Simulation summary

At the DFT-r2SCAN level, AlMn2Hf3 [P4/mmm] shows a ⟨V_Bader⟩(Hf) of 15.2 Å^3, a ⟨V_Bader⟩(Mn) of 17.5 Å^3 and a ⟨V_Bader⟩(Al) of 19.4 Å^3. At the DFT-r2SCAN level, Ti2AuZn3 [Fmmm] shows a ⟨V_Bader⟩(Ti) of 11.5 Å^3, a ⟨V_Bader⟩(Au) of 23.3 Å^3 and a ⟨V_Bader⟩(Zn) of 15.6 Å^3. At the r2SCAN+rVV10 level, C18H48GeSi4 [R3] shows a ⟨V_Bader⟩(Ge) of 14.7 Å^3, a ⟨V_Bader⟩(Si) of 12.0 Å^3, a ⟨V_Bader⟩(C) of 11.8 Å^3 and a ⟨V_Bader⟩(H) of 7.2 Å^3. At the r2SCAN+rVV10 level, C14H12N2NiO2 [P21/c] shows a ⟨V_Bader⟩(N) of 14.8 Å^3, a ⟨V_Bader⟩(H) of 5.7 Å^3, a ⟨V_Bader⟩(Ni) of 13.8 Å^3, a ⟨V_Bader⟩(C) of 10.0 Å^3 and a ⟨V_Bader⟩(O) of 15.4 Å^3. At the DFT-r2SCAN level, CaPd4In2Ga [R-3m] shows a ⟨V_Bader⟩(Ca) of 12.8 Å^3, a ⟨V_Bader⟩(Pd) of 20.3 Å^3, a ⟨V_Bader⟩(In) of 18.6 Å^3 and a ⟨V_Bader⟩(Ga) of 12.9 Å^3. According to r2SCAN+rVV10, PuAuKSe3 [Cmcm] has a ⟨V_Bader⟩(K) of 21.0 Å^3, a ⟨V_Bader⟩(Au) of 23.8 Å^3, a ⟨V_Bader⟩(Pu) of 19.6 Å^3 and a ⟨V_Bader⟩(Se) of 31.9 Å^3. According to r2SCAN+rVV10, Y8SbAs3Te4 [R-3m] has a ⟨V_Bader⟩(Y) of 16.5 Å^3, a ⟨V_Bader⟩(Sb) of 39.7 Å^3, a ⟨V_Bader⟩(As) of 34.5 Å^3 and a ⟨V_Bader⟩(Te) of 40.6 Å^3. According to DFT-r2SCAN, Cr8Co3NiS16 [R3m] has a ⟨V_Bader⟩(Ni) of 13.1 Å^3, a ⟨V_Bader⟩(Co) of 13.0 Å^3, a ⟨V_Bader⟩(Cr) of 9.5 Å^3 and a ⟨V_Bader⟩(S) of 22.3 Å^3. According to DFT-r2SCAN, Pd12NbTi3 [P4/mmm] has a ⟨V_Bader⟩(Ti) of 9.7 Å^3, a ⟨V_Bader⟩(Nb) of 12.8 Å^3 and a ⟨V_Bader⟩(Pd) of 16.4 Å^3. According to DFT-r2SCAN, Pd5FeS [P4/mmm] has a ⟨V_Bader⟩(Fe) of 10.9 Å^3, a ⟨V_Bader⟩(Pd) of 15.9 Å^3 and a ⟨V_Bader⟩(S) of 14.2 Å^3. At the r2SCAN+U level, Am2MnSbO7 [Imma] shows a ⟨V_Bader⟩(Mn) of 8.7 Å^3, a ⟨V_Bader⟩(Am) of 16.9 Å^3, a ⟨V_Bader⟩(Sb) of 9.2 Å^3 and a ⟨V_Bader⟩(O) of 12.8 Å^3. At the DFT-r2SCAN level, Ba2Cu6As5 [I4/mmm] shows a ⟨V_Bader⟩(Ba) of 26.0 Å^3, a ⟨V_Bader⟩(Cu) of 13.9 Å^3 and a ⟨V_Bader⟩(As) of 24.0 Å^3.